Calculated properties

| compound | space group | method | atomic volume [Å³/atom] |
|---|---|---|---|
| Ag3Ga | P-3m1, no. 164 | LDA | 16 |